DFT-r2SCAN run on MgRb2SiO4 (space group #36) finished: D_calc = 3.54 g cm⁻³, E_hull (compound itself excluded from the hull) = 28 meV/atom, energy of cohesion = 5.02 eV/atom
DFT (LDA) run on Ni5Sr2Ge3 (space group #166) finished: D_calc = 6.87 g cm⁻³, total density of states (TDOS) at EF = 0.53 per eV per atom
DFT-PBEsol run on Th2Sb2AsS (space group #99) finished: D_calc = 9.04 g cm⁻³, total density of states (TDOS) at EF = 0.25 per eV per atom
r²SCAN+rVV10 run on Al2PbS4 (space group #97) finished: D_calc = 4.04 g cm⁻³, E_hull (compound itself excluded from the hull) = 31 meV/atom, energy of cohesion = 4.37 eV/atom; vs expt.: Al2PbS4 (tetragonal): density = 4.17 g/cm³ (directly measured, not X-ray)
DFT-PBEsol run on Au3Na4 (space group #220) finished: D_calc = 6.91 g cm⁻³, total density of states (TDOS) at EF = 0.37 per eV per atom
r²SCAN+rVV10 run on TiThGeO6 (space group #8) finished: D_calc = 6.60 g cm⁻³, E_hull (compound itself excluded from the hull) = 52 meV/atom, energy of cohesion = 6.73 eV/atom
DFT-r2SCAN run on Ga2CoLi (space group #225) finished: D_calc = 6.96 g cm⁻³, E_hull (compound itself excluded from the hull) = 53 meV/atom, energy of cohesion = 3.22 eV/atom, total density of states (TDOS) at EF = 0.49 per eV per atom
rev-vdW-DF2 run on PdMgK2F6 (space group #12) finished: D_calc = 3.51 g cm⁻³, E_hull (compound itself excluded from the hull) = 64 meV/atom
DFT-r2SCAN run on BiAuCa (space group #216) finished: D_calc = 8.99 g cm⁻³, E_hull (compound itself excluded from the hull) = -102 meV/atom, energy of cohesion = 3.41 eV/atom, total density of states (TDOS) at EF = 0.09 per eV per atom
r²SCAN+rVV10 run on InIrRb2H6 (space group #225) finished: D_calc = 5.55 g cm⁻³, E_hull (compound itself excluded from the hull) = 80 meV/atom, energy of cohesion = 2.87 eV/atom
r²SCAN+rVV10 run on BaTl2Se (space group P4/mmm) finished: D_calc = 7.78 g cm⁻³, E_hull (compound itself excluded from the hull) = 100 meV/atom, energy of cohesion = 3.51 eV/atom, total density of states (TDOS) at EF = 0.26 per eV per atom
r²SCAN+rVV10 run on IrSeBr (space group #59) finished: D_calc = 8.37 g cm⁻³, E_hull (compound itself excluded from the hull) = 41 meV/atom, energy of cohesion = 4.26 eV/atom